{"formula": "ordered Cd0.5Zn0.5S", "sg": "Pmc21, orthorhombic", "xc": "r²SCANh", "calculated minimum direct band gap [eV]": 2.64, "crystallographic density D_x [g/cc]": 4.51, "energy above the convex hull of competing phases [meV per atom]": 13}
{"formula": "PrP3O9", "sg": "C2221, orthorhombic", "xc": "r²SCAN0", "crystallographic density D_x [g/cc]": 3.56, "energy above the convex hull of competing phases [meV per atom]": -13}
{"formula": "Ta5Sb4", "sg": "I4/m", "xc": "DFT-r2SCAN", "formation energy per atom [eV atom⁻¹]": -0.21}
{"formula": "KAgC2O5", "sg": "P21, monoclinic", "xc": "r²SCANh", "calculated band gap E_g [eV]": 4.43}
{"formula": "ScCo2Si2", "sg": "I4/mmm, tetragonal", "xc": "DFT-r2SCAN", "incompressibility [GPa]": 172}
{"formula": "Ba2CdSb2", "sg": "Ibam, orthorhombic", "xc": "r²SCAN+rVV10", "magnetic moment per atom [μB/atom]": 0.00}
{"formula": "Pd5Ga3", "sg": "Pbam, orthorhombic", "xc": "DFT-PBE", "shear modulus of elasticity [GPa]": 36.6, "Young's modulus [GPa]": 101}
{"formula": "Na3La3Sn2Ge", "sg": "Pmc21, orthorhombic", "xc": "DFT-r2SCAN", "magnetic moment per atom [μB/atom]": 0.00}
{"formula": "CaTcSiO5", "sg": "C2/c", "xc": "DFT-r2SCAN", "magnetic moment per atom [μB/atom]": 0.00}
{"formula": "RbAuCl3", "sg": "C2/m, monoclinic", "case": "non-spin-polarized", "xc": "r²SCAN+rVV10", "calculated band gap E_g [eV]": 0.39}
{"formula": "CoGeO3", "sg": "R-3, rhombohedral", "case": "transition: Néel", "xc": "PBE force theorem, Monte Carlo", "antiferromagnetic ordering temperature T_N (force theorem) [K]": 185, "experiment": "CoGeO3 (Pbca): Néel temperature = 31 K"}
{"formula": "CoCu2Al2", "sg": "I4/mmm, tetragonal", "xc": "DFT-r2SCAN", "crystallographic density D_x [g/cc]": 6.67, "cohesive energy (E_coh) [eV atom⁻¹]": 4.29, "density of states at the Fermi level [per eV per atom]": 0.229}
{"formula": "Cr2TiS4", "sg": "Cm, monoclinic", "xc": "DFT-r2SCAN", "remark": "the magnetic order is undecided", "magnetic moment per atom [μB/atom]": 0.28}
{"formula": "Ca3IrPd2In3", "sg": "P-62m", "case": "no spin", "xc": "DFT-r2SCAN", "mean atomic volume [Å^3/atom]": 22.3}
{"formula": "Ag2HgP2", "sg": "Cmcm", "xc": "r²SCAN+rVV10", "shear modulus of elasticity [GPa]": 15.5, "Young's modulus [GPa]": 43.2}
{"formula": "TbPtSb", "sg": "F-43m, cubic", "xc": "DFT-PBE", "mean atomic volume [Å^3/atom]": 24.3}
{"formula": "Cs3Fe5O10", "sg": "P1, triclinic", "xc": "r²SCAN+U", "crystallographic density D_x [g/cc]": 3.84, "energy above the convex hull of competing phases [meV per atom]": 136}
{"formula": "Ba4Pb3O10", "sg": "I4/mmm", "xc": "DFT-r2SCAN", "incompressibility [GPa]": 109}
{"formula": "CaCO2(SO4)", "sg": "C2/c, monoclinic", "xc": "DFT-r2SCAN", "magnetic moment per atom [μB/atom]": 0.00}
{"formula": "Rb2LiCrI6", "sg": "P-3m1, trigonal", "xc": "r²SCAN+rVV10", "magnetic moment per atom [μB/atom]": 0.00}
{"formula": "α-LiErO2", "xc": "DFT-PBE", "crystallographic density D_x [g/cc]": 6.79, "energy above the convex hull of competing phases [meV per atom]": 16}
{"formula": "MnScO3", "sg": "P21/c", "xc": "r²SCAN+U+rVV10", "largest atom-resolved magnetic moment [μ_B]": 3.33, "magnetization [T]": 0.90, "E(lowest non-FM order) − E(FM) [meV per magnetic atom]": 2, "experiment": "MnScO3 (hexagonal YMnO3 type, P63cm): ordered moment = 4 μB (for Mn, approximate, neutron diffraction)"}
{"formula": "La2CdO4", "sg": "C2/m", "xc": "DFT-HSE06", "calculated minimum direct band gap [eV]": 3.74}
{"formula": "GdOBr", "sg": "R-3m, rhombohedral", "xc": "r²SCAN+rVV10", "formation energy per atom [eV atom⁻¹]": -3.17}
{"formula": "LiCo2S4", "sg": "Fd-3m", "xc": "DFT-r2SCAN", "magnetic moment per atom [μB/atom]": 0.00}
{"formula": "Na2SnN2", "sg": "P-3m1, trigonal", "xc": "r²SCAN+rVV10", "mean atomic volume [Å^3/atom]": 16.2}
{"formula": "U2W3Si4", "sg": "P21/c", "xc": "DFT-r2SCAN", "crystallographic density D_x [g/cc]": 12.55, "energy above the convex hull of competing phases [meV per atom]": -43, "cohesive energy (E_coh) [eV atom⁻¹]": 6.29, "density of states at the Fermi level [per eV per atom]": 0.67}
{"formula": "YScIr4B4", "sg": "F222", "xc": "DFT-r2SCAN", "incompressibility [GPa]": 211}
{"formula": "K3CoO2", "sg": "P42/mnm, tetragonal", "xc": "DFT-PBE", "magnetic moment per atom [μB/atom]": 0.33}
{"formula": "Fe2GeN3", "sg": "Cmc21", "xc": "DFT-r2SCAN", "crystallographic density D_x [g/cc]": 5.53, "energy above the convex hull of competing phases [meV per atom]": 51, "cohesive energy (E_coh) [eV atom⁻¹]": 4.70, "density of states at the Fermi level [per eV per atom]": 0.28}
{"formula": "MnWMoO6", "sg": "Pc", "xc": "r²SCAN+U", "mean atomic volume [Å^3/atom]": 11.6}
{"formula": "H3IO2", "sg": "P-1", "xc": "r²SCAN+D4", "ε_s": 5.2}